Simulation summary

- fluorine-passivated Si(111) surface with one F per outermost Si atom, Cl atom (in Cl3Zr; bonded to Zr; one of 3 alike) of reacted ZrCl4 (split into Cl3FZr (with F from the slab, on F) and Cl (on Si)), θ = 0.87 nm⁻²: PBEsol ΔSCF on r²SCAN+rVV10 geometries (remark: its lab check passed, but had no case like this; an idealized termination; other products may be lower) core-level Cl 2p3/2 binding energy (from the vacuum level of the adsorbate-free surface, calibrated to one measured line) 205.02 eV
- bare Cu<sub>2</sub>O(111) surface, surface O atom (bonded to Cu, and to C and Al of the adsorbate; 0.7 Å above the adsorbate-free surface's top heavy atom) beside reacted AlMe3 (split into CH3Al (on O), CH3 (on O) and CH3CuO (with CuO from the slab, with no bond to the surface)), θ = 0.81 nm⁻²: r²SCAN on r²SCAN+rVV10 geometries (remark: another termination may be more stable; the surface is metastable, as it has a lower form; includes a rearrangement of the slab; other products may be lower) Bader charge of O (ground state) -1.32 e, Bader charge of O (with the core hole, counting its charge) -0.79 e
- β-Si3N4 in P63/m, Cd on Si's site, charge -1, spin 1/2, about Cs symmetry, nucleus: Cd with 4 N at 2.04 to 2.14 Å, part of the defect, 2.14 Å from the atom with the most spin: PBEsol on HSE06 geometries (remark: the isotropic part lacks core polarization) isotropic ¹¹¹Cd hyperfine coupling a 58.0 MHz, axial ¹¹¹Cd hyperfine coupling b (A∥ = a + 2b) 6.33 MHz
- tetragonal TiSrO<sub>3</sub> in I4/mcm, Co<sub>Ti</sub> defect, charge +1, spin 1, about C1 symmetry, nucleus: O with 1 Co at 1.76 Å, 1 Ti at 2.25 Å and 4 Sr at 2.68 to 2.81 Å, 1.76 Å from the atom with the most spin: hybrid DFT (HSE06) (remark: a lower, rearranged state exists; some of the distortion may be the host's own) principal ¹⁷O hyperfine value (smallest in size) 14.4 MHz, principal ¹⁷O hyperfine value (middle in size) -26.7 MHz, principal ¹⁷O hyperfine value (largest in size) -29.2 MHz, core-polarization part of the isotropic ¹⁷O hyperfine coupling 17.5 MHz
- WC in P-6m2, vacancy-mediated migration of Bi, on the W sublattice, in a pair with one W vacancy: PBEsol on r²SCAN geometries (remark: not checked against measurements; activation energies built on it missed their lab check) migration barrier (within the (001) plane) 4.76 eV, upper bound on the migration barrier (in all three dimensions) 4.91 eV, top of the highest hop in which the guest moves (above the lowest guest-vacancy pair) 1.49 eV
- adsorbate-free α-quartz SiO<sub>2</sub>(0001) terminated by siloxane bridges, etch step (*O)SiF3 + HCl(g) → *OH + SiClF3(g) (HCl breaking the last Si-O back bond; once the site has reacted with 3 HF), supercell cross-section 1.44 nm²: r²SCAN+rVV10 (remark: this method missed its lab check on barriers) activation barrier (from the adsorbed state) 1.31 eV, transition-state energy (relative to the separated reactants) 1.08 eV, reverse barrier (from the adsorbed products) 1.08 eV, overall barrier (largest rise from any state to a later one, desorption included) 1.31 eV
- fluorinated (001)-oriented m-HfO<sub>2</sub> slab with 7.6 bridge-bonded F atoms per nm², surface Hf atom (bonded to 4 O and 2 F, and to Cl of the adsorbate; 1.0 Å below the adsorbate-free surface's top heavy atom; Hf-O 2.02 to 2.24 Å, Hf-F 2.08 to 2.11 Å, Hf-adsorbate Cl 2.75 Å) beside intact adsorbed AlCl3, θ = 0.95 nm⁻²: PBEsol ΔSCF on r²SCAN+rVV10 geometries (remark: its lab check passed, but had no case like this; one of several forms of this termination; the surface is metastable, as it has a lower form; less sure for a transition metal in a compound) core-level Hf 4f7/2 binding-energy shift (relative to the substrate's own line) 0.60 eV
- melt-quenched amorphous InGaZnO<sub>4</sub> (quench rate 270 K/ps), In atom (neighbours O at 2.09, 2.11, 2.11, 2.14 and 2.21 Å; nearest metal Ga at 3.12 Å; 4.6 Å from the defect) at an O vacancy holding one H (charge 0; as H on metal; the missing O was bonded to 2 In and 1 Ga; nearest metals Ga at 1.9 Å, In at 2.3 Å, Zn at 2.7 Å, In at 2.7 Å and In at 3.6 Å): DFT (r2SCAN) (remark: a learned potential made the glass; it may ionize in a larger cell; this form is never the stable one in HSE06) net s spin on the atom (in its PAW sphere) 0.004 electrons, net p spin on the atom (in its PAW sphere) 0.001 electrons, net d spin on the atom (in its PAW sphere) 0.000 electrons